Calculations on Bi2NiOsO8 in P-1 with r2SCAN+U yield a field gradient Vzz (Bi) of -40.1 ×10²¹ V/m², a field gradient's asymmetry (Bi) of 0.54, a quadrupole coupling size (Bi) of 409 MHz, a highest NQR line (Bi) of 66.6 MHz, a field gradient Vzz (Ni) of -8.70 ×10²¹ V/m² and a field gradient's asymmetry (Ni) of 0.27.
With DFT-r2SCAN, we obtain for Y2NiIn2Sn4 in Cmmm a calculated band gap of 0.00 eV.
With r2SCAN+rVV10, we obtain for Tl3Nd2DyS6 in C2/m a mean electron effective mass of 0.98 electron masses.
Calculations on Hg3TeS2F6 in P-3m1 with r2SCAN+rVV10 yield a hole mass (in the ab plane) of 1.3 m_e and a hole mass (along c) of 4.8 m_e.
With DFT-r2SCAN, we obtain for Na2YScO4 in P2/m a mean electron effective mass of 1.20 electron masses.
With DFT-HSE06, we obtain for C6H9N3S in P-1 a calculated band gap of 3.74 eV.
Calculations on CdRhF6 in R-3 with DFT-HSE06 yield a calculated band gap of 2.21 eV.
Calculations on SnTe2Se in Cmcm with r2SCAN+rVV10 yield a formation energy of -0.17 eV per atom.